* AlGaN2 (space group R3m, no. 160), (0001)-plane biaxial strain: +1.6%: DFT-r2SCAN length of lattice vector a 3.186 Å, length of lattice vector c 30.55 Å, ρ 4.629 g cm⁻³, mean nearest-neighbour (NN) spacing 1.918 Å, smallest first-neighbour distance of nitrogen 1.886 Å, maximum first-shell N–neighbour separation r_max 1.962 Å
* I2Br (space group C2, no. 5), ε_[010] = +1%, uniaxial: r²SCAN+D3(BJ) length of lattice vector a 7.020 Å, b-axis length 5.623 Å, length of lattice vector c 12.68 Å, ρ 4.540 g cm⁻³, mean nearest-neighbour (NN) spacing 2.759 Å, smallest first-neighbour distance of bromine 2.715 Å